When RaHCl [#129] is calculated with r2SCAN, the magnetic moment per atom is 0.00 μB per atom.

When ThBeGe [#109] is calculated with PBEsol, the magnetic moment per atom is 0.00 μB per atom.

We ran r2SCAN on CuGaF6 [#148] and found that its magnetic moment per atom is 0.00 μB per atom.

We ran r2SCAN on Hf2PtH2 [#139] and found that its magnetic moment per atom is 0.00 μB per atom.